LAK ΔSCF on r²SCAN geometries gives a Si atom (bonded to 3 O at 1.64 to 1.70 Å and 1 N at 1.74 Å; bonded to the added N; 3.0 Å into the amorphous SiO2 from the electrode's outer plane) at N on O's site (1.5 Å outside the electrode's outer plane) in a stack of amorphous SiO2 between Mo(110) electrodes with 1.8 more O per nm² (remark: atoms' shifts narrowly missed their lab check; one small model of the interface; the stack has a lower, rebuilt form; the frozen core made Si's shifts 12% too large in test molecules) a Si 2p CLS vs. the same atom with the defect absent of -0.36 eV. LC-ωPBE-D3(BJ)/SMD//B3LYP-D4 gives Si–N bond cleavage by aqueous OH⁻ in the silicon nitride cluster model Si(NH2)2(OH)-NHSiH3 (4 additional explicit H₂O, etchant at 1 mol L⁻¹, associative reaction path) (remark: this method missed its lab check) a ΔG of adduct intermediate IM4 with respect to the separate reactants at 25 °C of 25.9 kJ/mol, a Gibbs energy change from the separated reactants to the fifth intermediate (adduct) at 25 °C of 28.9 kJ/mol, a ΔG‡ of the Si-N bond-breaking transition state TS6 with respect to the separated reactants at 25 °C of 30.6 kJ/mol and a relative free energy of the product complex (PC) at 25 °C, with the sum of the isolated reactants set to zero of -22.3 kJ/mol. HSE06 gives the Al(Ge)-Al(Ge) complex in quartz-type GeO2 (charge-state-specific ground-state geometry) (remark: the pair may not be bound; not checked against measurements) a P_min (q = -2, EF at VBM), lowest principal value of the elastic dipole tensor Pij (P > 0 for expansion) of -0.9 eV, an intermediate principal component of the defect elastic dipole in charge state -2, Fermi energy at the valence-band maximum, positive for a defect that expands the host of 1.7 eV and a largest elastic dipole eigenvalue at charge -2, Fermi energy at the valence-band maximum (positive if the lattice expands) of 2.5 eV. ωB97X-D3(BJ) gives the transition state for the gas-phase protolysis reaction RuHF4 + H2 → RuH2F3 + HF (quartet path, step 1 of 2) a Ru–F distance (bond broken in the reaction) of 2.05 Å, a MBO(Ru–F) for the bond broken during the reaction of 0.38, a H···H separation for the bond broken by the reaction of 0.99 Å, a Mayer bond order of the H-H bond cleaved in the reaction of 0.49, a ruthenium–hydrogen distance for the bond that the reaction forms of 3.63 Å and a Mayer bond order of the Ru–H bond formed in the reaction of 0.13. PBE0-D3(BJ)/SMD//B3LYP-D4 with no outer waters gives the aqueous conversion of [Zr(C6H5O3)(OH)(H2O)4]²⁺ (pentagonal bipyramidal, singlet, ligand bound by 1 carbonyl O and 1 phenolic O) to [Zr(C6H5O3)(OH)(H2O)5]²⁺ (dodecahedral, singlet, ligand bound by 1 carbonyl O and 1 phenolic O) (balanced by liquid water; ligand, in any protonation state: maltolate) (remark: not checked against measurements) a ΔG°(25 °C) of 22.4 kJ/mol. HSE06 gives an O atom (bonded to 1 Si at 1.64 Å and 2 Zr at 2.13 to 2.23 Å; 4.9 Å from the defect's centre; 0.1 Å into the amorphous ZrO2 from the interface) at an O vacancy (charge +1; spin moment 1 μB; 2.8 Å into the amorphous ZrO2 from the interface) in a stack of a-ZrO2 on a-SiO2 (remark: one small model of the interface; includes a wider rearrangement of the stack; atoms move off their sites) a ground-state intrinsic atomic orbital (IAO) charge on the oxygen atom of -0.86 e. RPBE on r²SCAN geometries gives an V atom inserted into amorphous Ni55W45 (inserted into the largest voids, then relaxed, average over sites) (remark: not checked against measurements; a learned potential made the glass) an E_sol vs. bulk V of -0.16 eV and a dissolution energy at the saddle point of the lowest-barrier hop, relative to bulk V of 2.11 eV. RPBE//rev-vdW-DF2 gives the ethyl-to-ethylene step CpRu(CO)2Et* → CpRu(CO)2(C2H4)* + H* on Ru(10-15) with a precoverage of 8.9 NH per square nanometre (lateral cell area: 1.69 nm²) (remark: the reactant is unbound in this method, so this means little) a barrier height from the adsorbed reactant to the transition state of 0.97 eV. harmonic transition-state theory on r²SCAN+rVV10//rev-vdW-DF2 gives the reaction TiCl4* → TiCl3* + Cl* on Al-terminated γ-TiAl(110) precovered with 3.7 CH3CH(CH2)CH3 per nm² (lateral cell area: 1.37 nm²) (remark: the same calculation in rev-vdW-DF2 missed its lab check on clean surfaces' barriers; the layer rearranges into a higher form than its reference, and a lower one may exist; the barrier may be too high, as the path starts above the reactants' lowest state; the surface itself rearranges; may include a further rebuilding of the surface; the slab's lower magnetic state isn't used; may be too fast, as any rise to the separated fragments isn't counted) a decadic logarithm of the forward rate coefficient in s⁻¹ at 200 °C of 7.9, a decadic logarithm of the forward rate coefficient in s⁻¹ at 300 °C of 8.9 and a decadic logarithm of the forward rate coefficient in s⁻¹ at 400 °C of 9.6. CCSD(T) with measured sublimation enthalpies gives Pt(PF3)4 (g) + 4 H2O2 (g) = Pt (s) + 4 POF3 (g) + 4 H2O (g) a reaction enthalpy ΔH at T = 298 K of -15.22 eV. r²SCAN predicts that F(i) migration in Ta2C (P-3m1) (highest TS for 2D diffusion in the (001) plane, F coordination: 3 Ta + 1 C) has a d_min(F-Ta) of 1.98 Å, a d_min(F-C) of 2.44 Å, a separation of the fluorine atom from the closest ideal F-neighboring tantalum lattice site of 1.78 Å and a jump length of F of 1.88 Å. LDA predicts that a 3-layer stack of α-In2Se3-type In2S3 (fourfold side down) in AbBcA BcCaB CaAbC stacking (site order: bottom to top, uppercase = anion) (remark: not checked against measurements; rough, as the gap is nearly or fully closed) has a difference in mean electrostatic potential at the atomic sites (layer 2 minus layer 1, counted from the bottom) of -788.8 mV and a difference in mean electrostatic potential at the atomic sites (layer 3 minus layer 2, counted from the bottom) of -765.2 mV.